Computed values

PBE predicts that orthorhombic Fe<sub>2</sub>BaS<sub>3</sub> in Cmcm (uniaxial strain ε = -1.5% along [100]) (remark: doubtful) has a mean density of states in a window of roughly ±0.4 eV centred on E<sub>F</sub> of 0.668 states/eV per atom, an energy difference ΔE with respect to the unstrained lattice of 1.088 meV atom⁻¹ and a stress along the uniaxial loading direction (positive for tension) of -1.033 GPa. PBEsol predicts that TaNbTi2Al12 in Pmmm has a mean density of states in a window of roughly ±0.4 eV centred on E<sub>F</sub> of 0.307 states/eV per atom. Experiment gives unstrained Fe3O4 (Fd-3m) an ordered moment of 3.82 μB (single crystal, for Fe, 298 K, A (tetrahedral) site, 1.2% Ti, room temperature uncertain). TPSS gives cubic Fe<sub>3</sub>O<sub>4</sub> in Fd-3m (+0.8% (110) biaxial strain) (remark: not the ground state) a mean density of states in a window of roughly ±0.4 eV centred on E<sub>F</sub> of 0.705 states/eV per atom, a spin polarisation near the Fermi level of -96.07 % and a maximum local spin moment of 3.496 Bohr magnetons. r2SCAN gives tetragonal Ni<sub>3</sub>CoSi<sub>8</sub> in P4/mmm a mean density of states in a window of roughly ±0.4 eV centred on E<sub>F</sub> of 0.166 states/eV per atom.